orthorhombic Mg₃ZnSn₂O₈ (Imm2), neutral Zn_Mg (4-fold site), vs. pure elements, 28 atoms/cell by optB88-vdW (remark: doubtful: it includes the strain energy of another functional's geometry) -> formation energy 2.79 eV
B-Ta₂O₅, neutral Oᵢ, 28-atom cell, Ta-rich growth conditions by DFT-HSE06 (remark: doubtful: it includes the strain energy of another functional's geometry) -> formation energy 6.19 eV
CuFe2S3 (Pnma), neutral H interstitial, 24-atom cell, from the pure elements by PET-OMat-S (machine-learned potential) -> formation energy 0.21 eV
tetragonal Y₃Pd₁₂In (P4/mmm), neutral Pd_Y (site 1 of 2), vs. pure elements, 32 atoms/cell by BEEF-vdW (remark: doubtful: it includes the strain energy of another functional's geometry) -> formation energy 3.17 eV
rhombohedral Y₃RuO₆ (R3̄), neutral Y_Ru (site 1 of 2), vs. pure elements, 40 atoms/cell by MACE-MPA-0 (machine-learned potential) (remark: doubtful: it relaxed to a cell whose proportions differ from the given one's by over 8%) -> formation energy -5.90 eV
tetragonal Zr₃In₂Al (P4/mmm), neutral Al_Zr (next to 8 In and 4 Zr), vs. pure elements, 24 atoms/cell by AM05 (remark: doubtful: it includes the strain energy of another functional's geometry) -> formation energy 0.62 eV
Cs5CuBi2 (R-3m), neutral Cs vacancy (14-fold site), 32-atom cell, from the pure elements by DFT-PBEsol -> formation energy 0.60 eV
NbTi2Si2C5 (P3m1), neutral C-on-Si antisite (site 1 of 2), 30-atom cell, from the pure elements by DFT-r2SCAN -> formation energy 4.53 eV
monoclinic HfTa₄Nb₂C₇ (C2/m), neutral V_C (next to 2 Nb and 4 Ta), vs. pure elements, 28 atoms/cell by PET-OMAD-S (machine-learned potential) -> formation energy 0.46 eV
hexagonal CaCu₂Ga₃ (P6/mmm), neutral Ga_Cu, vs. pure elements, 36 atoms/cell by DFT-PBEsol -> formation energy 0.50 eV
tetragonal La₂AgZn₄Ge₃ (P4̄m2), neutral Zn_La, vs. pure elements, 30 atoms/cell by r²SCAN+SOC (remark: doubtful: it includes the strain energy of another functional's geometry) -> formation energy 3.66 eV
monoclinic ScAl₂B₃N₆ (Cm), neutral V_B (site 2 of 3), vs. pure elements, 36 atoms/cell by DFT-HSE06 (remark: doubtful: it includes the strain energy of another functional's geometry) -> formation energy 4.08 eV
rhombohedral AgIn₄SbSe₈ (R3m), neutral V_Se (next to 1 Ag and 3 In), vs. pure elements, 28 atoms/cell by DFT-HSE06 (remark: doubtful: it includes the strain energy of another functional's geometry) -> formation energy 2.65 eV
rhombohedral Cs₃PS₃ (R3m), neutral Liᵢ, vs. pure elements, 56 atoms/cell by DFT-HSE06 -> formation energy 0.18 eV
trigonal Hg₂Zn₄SeTe₅ (P3m1), neutral Oᵢ, vs. pure elements, 36 atoms/cell by r²SCAN+D3(BJ) -> formation energy -0.38 eV
orthorhombic Sc₃In₅ (Cmmm), neutral V_In (site 1 of 3), 32-atom cell, Sc-rich growth conditions by DFT-r2SCAN -> formation energy 0.16 eV
Pb3Hf2SnO9 (P3m1), neutral Hf vacancy (site 1 of 2), 30-atom cell, from the pure elements by DFT-HSE06 (remark: doubtful: it includes the strain energy of another functional's geometry) -> formation energy 16.82 eV
Rh2Cu (P-3m1), neutral Cu-on-Rh antisite, 27-atom cell, Rh-rich by optPBE-vdW (remark: doubtful: it includes the strain energy of another functional's geometry) -> formation energy -0.12 eV
monoclinic In₃Al₃P₅Sb (Cm), neutral V_Al (next to 3 P and 1 Sb), vs. pure elements, 36 atoms/cell by DFT-r2SCAN -> formation energy 3.58 eV
tetragonal PtNi₅Al₆ (P4/mmm), neutral Ni_Pt, vs. pure elements, 48 atoms/cell by SevenNet-l3i5 (machine-learned potential) -> formation energy 0.83 eV
tetragonal YSc₂Zn (P4/mmm), neutral Y_Zn, vs. pure elements, 32 atoms/cell by DFT-PBEsol -> formation energy 1.73 eV
Ta3MoZn8 (P3m1), neutral Zn vacancy (site 4 of 4), 36-atom cell, from the pure elements by DFT (LDA) (remark: doubtful: it includes the strain energy of another functional's geometry) -> formation energy 2.61 eV
cubic ordered ScSe₀.₂₅S₀.₇₅ (Pm3̄m), neutral V_Sc (next to 4 S and 2 Se), vs. pure elements, 32 atoms/cell by DFT-PBEsol (remark: doubtful) -> formation energy 0.89 eV
Ta3Nb3W2C4 (P3m1), neutral Ta vacancy (site 2 of 3), 48-atom cell, from the pure elements by DFT-r2SCAN -> formation energy 4.53 eV